DFT results

crystal; functional; remark; result
grain boundary diffusion of Zr along the Σ3(111)[1-10] symmetric tilt boundary of fcc Al; DFT (PBEsol); the same calculation in r2SCAN missed its lab check; "energy difference between substitutional Zr and the most stable state of Zr there 0.00 eV; energy of the Zr–vacancy complex on Al sites above the most stable Zr configuration there 0.60 eV"
volume diffusion of zirconium in copper; RPBE; the same calculation in r2SCAN missed its lab check; "energy difference between substitutional Zr and the most stable state of Zr there 0.00 eV; energy of the Zr–vacancy complex on Cu sites above the most stable Zr configuration there 0.81 eV"